{"compound": "hexagonal lanthanum oxide", "system": "Se incorporated on the O sublattice (Se_{O}), Wyckoff 1a site, coordinated by 6 La and 6 O, mean neighbour distance 2.94 Å", "method": "DD-RSH-CAM", "remark": "this charge state isn't settled", "distance from the Se atom to its nearest neighbour, La (charge -1) [Å]": 2.90, "displacement of the Se atom from the lattice site (charge -1) [Å]": 0.00, "distance from the Se atom to its nearest neighbour, La (charge -2) [Å]": 2.89, "displacement of the Se atom from the lattice site (charge -2) [Å]": 0.00}